Calculations on In₃Ga₂AlAsN₅ [P3m1] with r2SCAN meta-GGA (remark: doubtful: it includes the strain energy of another functional's geometry) yield an energy of mixing from In3Ga2AlAs6 and In3Ga2AlN6 in the P3m1 structure of 165.5 meV/atom. With r2SCAN meta-GGA, we obtain for In6Ga4Al2As9N3 [P3m1] (remark: doubtful: it includes the strain energy of another functional's geometry) an energy of mixing from In3Ga2AlAs6 and In3Ga2AlN6 in the P3m1 structure of 227.4 meV/atom.